Calculated properties

Na2MnN2 (space group P-3m1), (11-20) surface, 8.9 Å film; DFT (PBEsol); mean NN distance 2.004 Å; slab thickness d between the centres of the outermost atoms 9.189 Å; shortest interatomic distance 1.649 Å
2H-tungsten ditelluride, isolated sheet, 2-layer slab; rev-vdW-DF2; mean NN distance 2.733 Å; separation of the outermost nuclei along the surface normal 10.74 Å
(1 0 0)-oriented Pb2SSe surface (space group P4/nmm), 8.6 Å slab; DFT (r2SCAN); mean NN distance 2.796 Å; slab thickness d between the centres of the outermost atoms 6.560 Å; shortest interatomic distance 2.746 Å
(11-20)-oriented TaCu surface (space group R-3m), 8.4 Å slab; DFT (PBE); mean NN distance 2.628 Å; slab thickness d between the centres of the outermost atoms 6.751 Å; shortest interatomic distance 2.605 Å
SrB6 (space group Pm-3m), (110) surface, 14.8 Å film; DFT (r2SCAN); mean NN distance 1.881 Å; slab thickness d between the centres of the outermost atoms 13.54 Å; shortest interatomic distance 1.610 Å
(11-20)-oriented Ag5In3 surface (space group P-3m1), 6.2 Å slab; DFT (PBE); mean NN distance 2.902 Å; slab thickness d between the centres of the outermost atoms 5.467 Å; shortest interatomic distance 2.809 Å
Hf3Zr (space group P-6m2), (11-20) surface, 4.8 Å film; DFT (PBE); mean NN distance 2.982 Å; slab thickness d between the centres of the outermost atoms 3.033 Å; shortest interatomic distance 2.952 Å
(11-20)-oriented CoAg surface (space group P-6m2), 6.7 Å slab; DFT (PBEsol); mean NN distance 2.442 Å; slab thickness d between the centres of the outermost atoms 5.693 Å; shortest interatomic distance 2.202 Å
(1 0 0)-oriented PdNiGe2 surface (space group Pmn2_1), 5.3 Å slab; DFT (r2SCAN); mean NN distance 2.358 Å; slab thickness d between the centres of the outermost atoms 3.535 Å; shortest interatomic distance 2.301 Å
(1 0 0)-oriented ZrGa2-type TiAl2 surface, 3.9 Å slab; DFT (PBE); mean NN distance 2.777 Å; slab thickness d between the centres of the outermost atoms 2.161 Å; shortest interatomic distance 2.740 Å
(0 1 0)-oriented TaW surface (space group Cmmm), 11.6 Å slab; DFT (PBE); mean NN distance 2.761 Å; slab thickness d between the centres of the outermost atoms 9.291 Å; shortest interatomic distance 2.712 Å
chalcopyrite CdSnAs2 (space group I-42d), (110) surface, 6.5 Å film; DFT (r2SCAN); mean NN distance 2.598 Å; slab thickness d between the centres of the outermost atoms 5.052 Å; shortest interatomic distance 2.524 Å